CoNi6Pd (space group P-6m2, No. 187) by PET-OMat-S (machine-learned potential) -> VRH shear modulus G 73.25 GPa, Hill-averaged Young's modulus 195.2 GPa, elastic stiffness coefficient c11 308.4 GPa, elastic stiffness coefficient c12 146.2 GPa, elastic stiffness coefficient c13 125.8 GPa, elastic stiffness coefficient c33 336.3 GPa
α-PbO2-type titanium(IV) oxide by MACE-MPA-0 (machine-learned potential) -> VRH shear modulus G 73.13 GPa, Hill-averaged Young's modulus 194.2 GPa, νH 0.328, longitudinal wave velocity of the polycrystalline aggregate 8.257 km s⁻¹, S-wave velocity of the polycrystalline material 4.182 km s⁻¹, Debye temperature from elastic constants 635.9 K [measured: TiO2 (phase not stated): shear modulus 112 GPa, Young's modulus 290 GPa (ceramic), longitudinal speed of sound 9.15 km/s (298 K); TiO2 (rutile, P42/mnm): Poisson's ratio 0.27, transverse speed of sound 5.138 km/s (single crystal, 298 K, Hill average from single-crystal constants, ultrasonic pulse), Debye temperature 780 K (low-temperature limit)]
Hg3S2Se (space group R3m, No. 160) by PBEsol -> VRH shear modulus G 14.97 GPa, Hill-averaged Young's modulus 41.27 GPa, elastic stiffness coefficient c11 77.99 GPa, elastic stiffness coefficient c12 49.54 GPa, elastic stiffness coefficient c13 41.08 GPa, elastic stiffness coefficient c33 89.40 GPa
Mg2SeSn2Te3 (space group R-3m, No. 166) by PET-OMAD-S (machine-learned potential) -> VRH shear modulus G 26.08 GPa, Hill-averaged Young's modulus 66.07 GPa, elastic stiffness coefficient c11 72.96 GPa, elastic stiffness coefficient c12 28.81 GPa, elastic stiffness coefficient c13 35.86 GPa, elastic stiffness coefficient c33 79.82 GPa
CaCoIrLa (space group Amm2, No. 38) by PET-OMat-S (machine-learned potential) -> VRH shear modulus G 20.44 GPa, Hill-averaged Young's modulus 54.50 GPa, νH 0.333, longitudinal wave velocity of the polycrystalline aggregate 3.317 km s⁻¹, S-wave velocity of the polycrystalline material 1.660 km s⁻¹, Debye temperature from elastic constants 192.0 K
AlGa3N3P (space group R3m, No. 160) by SevenNet-l3i5+D3(BJ) (machine-learned potential) -> VRH shear modulus G 56.26 GPa, Hill-averaged Young's modulus 148.4 GPa, elastic stiffness coefficient c11 224.7 GPa, elastic stiffness coefficient c12 98.04 GPa, elastic stiffness coefficient c13 85.32 GPa, elastic stiffness coefficient c33 241.4 GPa
FeRe5 (space group Cmmm, No. 65), on the lattice of Mn5Fe by PET-OMat-S (machine-learned potential) -> VRH shear modulus G 323.0 GPa, Hill-averaged Young's modulus 870.5 GPa, νH 0.347, longitudinal wave velocity of the polycrystalline aggregate 7.558 km s⁻¹, S-wave velocity of the polycrystalline material 3.654 km s⁻¹, Debye temperature from elastic constants 545.0 K
Mn3NP (space group Cmcm) by MACE-MPA-0 (machine-learned potential) -> VRH shear modulus G 44.46 GPa, Hill-averaged Young's modulus 116.1 GPa, νH 0.305, longitudinal wave velocity of the polycrystalline aggregate 4.838 km s⁻¹, S-wave velocity of the polycrystalline material 2.561 km s⁻¹, Debye temperature from elastic constants 392.0 K
Al4As5B2Sb (space group P3m1, No. 156) by r²SCAN -> VRH shear modulus G 45.59 GPa, Hill-averaged Young's modulus 114.8 GPa, elastic stiffness coefficient c11 134.8 GPa, elastic stiffness coefficient c12 48.09 GPa, elastic stiffness coefficient c13 40.20 GPa, elastic stiffness coefficient c33 192.1 GPa
Pb3SnS4 (space group Pm-3m) by PET-MAD-S 1.6 (machine-learned potential) -> VRH shear modulus G 27.98 GPa, Hill-averaged Young's modulus 72.09 GPa, elastic stiffness coefficient c11 131.5 GPa, elastic stiffness coefficient c12 19.32 GPa, elastic stiffness coefficient c44 16.87 GPa, νH 0.288
Cl2Sr2Te (space group P-3m1, No. 164) by rev-vdW-DF2 -> VRH shear modulus G 17.06 GPa, Hill-averaged Young's modulus 44.23 GPa, elastic stiffness coefficient c11 54.76 GPa, elastic stiffness coefficient c12 26.66 GPa, elastic stiffness coefficient c13 28.48 GPa
GeHfPt (space group Pnma, No. 62) by r²SCAN -> VRH shear modulus G 87.95 GPa, Hill-averaged Young's modulus 229.1 GPa, νH 0.302, longitudinal wave velocity of the polycrystalline aggregate 4.584 km s⁻¹, S-wave velocity of the polycrystalline material 2.441 km s⁻¹, Debye temperature from elastic constants 317.4 K
Ag3Ni2Sc3 (space group P-62m, No. 189) by SevenNet-l3i5 (machine-learned potential) -> VRH shear modulus G 26.57 GPa, Hill-averaged Young's modulus 73.16 GPa, elastic stiffness coefficient c11 157.3 GPa, elastic stiffness coefficient c12 89.99 GPa, elastic stiffness coefficient c13 71.92 GPa, elastic stiffness coefficient c33 122.6 GPa
CsLaCdSe3 (space group Cmcm) by PET-OMat-S (machine-learned potential) -> VRH shear modulus G 9.27 GPa, Hill-averaged Young's modulus 23.93 GPa, νH 0.291, longitudinal wave velocity of the polycrystalline aggregate 2.548 km s⁻¹, S-wave velocity of the polycrystalline material 1.384 km s⁻¹, Debye temperature from elastic constants 139.8 K
MnWZr10 (space group P-1, No. 2) by PET-OMat-S (machine-learned potential) -> VRH shear modulus G 27.15 GPa, Hill-averaged Young's modulus 74.08 GPa, νH 0.364, longitudinal wave velocity of the polycrystalline aggregate 4.137 km s⁻¹, S-wave velocity of the polycrystalline material 1.911 km s⁻¹, Debye temperature from elastic constants 230.8 K
RbCrVCl6 (space group P-31m) by PET-OMat-S (machine-learned potential) -> VRH shear modulus G 7.84 GPa, Hill-averaged Young's modulus 20.56 GPa, ω_max(Γ) of the simulation cell 309.0 cm^-1, energy per atom referenced to the P312 atomic arrangement 11.78 meV atom⁻¹, νH 0.312, longitudinal wave velocity of the polycrystalline aggregate 3.346 km s⁻¹